Simulation summary

monoclinic hafnium oxide (P2₁/c, #14), substitutional C on the O site paired with a vacant O site by r²SCAN => association energy for C_O[2+] + Va_O[2+] ⇌ (C_O–Va_O)[4+] (energy released on pairing) 0.16 eV, association energy for C_O[2-] + Va_O[2+] ⇌ (C_O–Va_O)[0] (energy released on pairing) 1.97 eV, association energy for C_O[2-] + Va_O[1+] ⇌ (C_O–Va_O)[1-] (energy released on pairing) 1.09 eV, association energy for C_O[2-] + Va_O[0] ⇌ (C_O–Va_O)[2-] (energy released on pairing) 0.30 eV